DFT results

r²SCAN gives Cd$_{2}$HgMg$_{2}$S$_{4}$Se (space group C2) (C2 ordering, 50% unlike pairs) a heat of formation of -0.90 eV per atom.
PET-OMAD-S (machine-learned potential) predicts that La$_{3}$Au$_{2}$Sn$_{4}$ (space group C2/m) has a heat of formation of -0.80 eV per atom.
MS1 predicts that CsIH$_{6}$ (space group R$\bar{3}$m) has a heat of formation of 0.65 eV per atom.
GGA-PBEsol gives Co$_{4}$PtNi (space group P$\bar{6}$m2) a heat of formation of 0.04 eV per atom.
HSE06+D3(BJ) gives ditellurium iodide (space group C2/m) a heat of formation of -0.18 eV per atom.
GGA-PBEsol predicts that BaLa$_{2}$MgS$_{5}$ (space group I4/mcm) has a heat of formation of -2.05 eV per atom.
OFR2 gives CrTiN$_{2}$ (space group Cm) (remark: doubtful: it includes the strain energy of another functional's geometry) a heat of formation of -1.27 eV per atom.
SevenNet-0 (machine-learned potential) predicts that Li$_{3}$MgRe$_{2}$Pd$_{18}$ (space group I4mm) has a heat of formation of -0.20 eV per atom.
r²SCAN gives MgCu2SiS2TeSe (space group Cm) (Cm order with 50% unlike pairs) a heat of formation of -0.54 eV per atom.
GGA-PBEsol predicts that Zr$_{6}$NiSe$_{2}$ (space group P$\bar{6}$2m) has a heat of formation of -0.80 eV per atom.
HSE gives WMo$_{5}$N$_{3}$ (space group P3m1) a heat of formation of -0.19 eV per atom.
LDA gives CdHg$_{3}$Te$_{4}$ (space group I$\bar{4}$2m) (remark: doubtful: it includes the strain energy of another functional's geometry) a heat of formation of -0.19 eV per atom.
HSE predicts that Ba$_{2}$ZnMoO$_{6}$ (space group Fm$\bar{3}$m) has a heat of formation of -2.43 eV per atom.
GGA-PBEsol gives NbCo (space group R-3m) a heat of formation of 0.26 eV per atom.
LDA gives Y$_{3}$TaO$_{7}$ (space group Cmcm) (remark: doubtful: it includes the strain energy of another functional's geometry) a heat of formation of -3.88 eV per atom.
BLYP predicts that digallium pentatelluride (space group C2/m) (remark: doubtful: it includes the strain energy of another functional's geometry) has a heat of formation of 0.04 eV per atom.
GGA-PBEsol predicts that BaNiGe$_{2}$ (space group Cmcm) has a heat of formation of -0.50 eV per atom.
In the lab, MgMoO4 (C2/m) shows a formation enthalpy of -335.5 kcal/mol, or -2.425 eV/atom (298 K). AM05 gives wolframite-type magnesium molybdate (remark: doubtful: it includes the strain energy of another functional's geometry) a heat of formation of -2.31 eV per atom.
vdW-DF-cx predicts that CaGeTe2 (space group P4/mmm) has a heat of formation of -0.91 eV per atom.
HSE gives MnNiSn (space group F$\bar{4}$3m) (remark: doubtful: it includes the strain energy of another functional's geometry) a heat of formation of -0.20 eV per atom.
SevenNet-0 (machine-learned potential) predicts that Cu$_{3}$TeF$_{8}$ (space group C222) (remark: doubtful: it relaxed to a cell whose proportions differ from the given one's by over 8%) has a heat of formation of -1.47 eV per atom.
r2SCAN+rVV10 gives Zr6FeBi2 (space group P-62m) a heat of formation of -0.33 eV per atom.
SOGGA gives MnPt$_{7}$Si$_{2}$ (space group I4/mmm) (remark: doubtful: it includes the strain energy of another functional's geometry) a heat of formation of -0.58 eV per atom.
LDA predicts that Lu$_{2}$AlSi$_{2}$ (space group Immm) (remark: doubtful: it includes the strain energy of another functional's geometry) has a heat of formation of -0.74 eV per atom.
r²SCAN predicts that MgLa$_{2}$HfO$_{6}$ (space group R3) has a heat of formation of -3.71 eV per atom.
N12 gives SrCo2GeP (space group Cm) (remark: doubtful: it includes the strain energy of another functional's geometry) a heat of formation of -0.68 eV per atom.
BEEF-vdW gives MgCoCu$_{2}$B (space group P4/mmm) a heat of formation of 0.04 eV per atom.
SevenNet-0 (machine-learned potential) predicts that Ti$_{3}$B$_{2}$O (space group C2/m) has a heat of formation of -1.26 eV per atom.
SCAN gives HgZn$_{4}$Se$_{2}$Te$_{3}$ (space group R3m) (remark: doubtful: it includes the strain energy of another functional's geometry) a heat of formation of -0.48 eV per atom.
GAM predicts that Cu$_{2}$ZnSiO$_{4}$ (space group C2/m) has a heat of formation of -1.20 eV per atom.
r2SCAN+D3(BJ) predicts that C$_{2}$N$_{2}$Se$_{4}$ (space group P2$_{1}$/c) (remark: doubtful: it includes the strain energy of another functional's geometry) has a heat of formation of 0.43 eV per atom.
r²SCAN gives UB2C (space group Pmma) a heat of formation of -0.47 eV per atom.